First-principles data

According to r2SCAN, Ba8O(O2)7 in C2/m, No. 12 has a volume of 17 Å³ per atom. At the r2SCAN level, the tantalum tungsten technetium oxide TaW5TcO21 in P2_1, No. 4 (NSP calculation) shows a volume of 14 Å³ per atom. At the OFR2 level, IrPd3Pt4Si4 in P-43m shows a net magnetic moment of 0.0 μB per atom. According to r2SCAN, the potassium hafnium titanium nitride KHf2TiN4 in R-3m, No. 166 has a bulk modulus of 166 GPa. At the r2SCAN+rVV10 level, the (210) facet of yttrium silicide YSi in Fm-3m, No. 225 (remark: perhaps lowered by a distortion) shows a surface energy of 0.8 J/m². According to an independent-particle absorption spectrum (r2SCAN, shifted to HSE06's gap), Ba2Cd3O5 in C2/m (gap: HSE06, wavelength: 589, thickness: 500) has a calculated height of the onset of absorption above the band gap of 0.68 eV, a refractive index at 589 nm of 2.21 and a birefringence at 589 nm of 0.042. According to r2SCAN, Y2Hf2Pb2C3 in P-3m1 (no spin) has a formation energy of -0.7 eV per atom. At the r2SCAN level, TlInF4 in Pbcm shows a hole self-trapping energy of 1.33 eV and a depth of the self-trapped hole's level of 2.90 eV.